crystal & space group & case & theory & average nearest-neighbor outward relaxation at the defect site [Å] & maximum displacement of a host atom from its unrelaxed position [Å] \\
\hline
CaZrO$_{3}$ (calcium zirconate) & #156 & neutral zirconium vacancy (VZr), +2% biaxial strain in the (0001) plane of the ordered structure, 30-atom supercell & LDA & -0.291 & 1.020 \\
ordered In$_{0.5}$Al$_{0.5}$N & #156 & neutral nitrogen vacancy (VN) (next to 1 Al and 3 In), cell size N$_{atoms}$ = 36 & PBEsol & -0.071 & 0.235 \\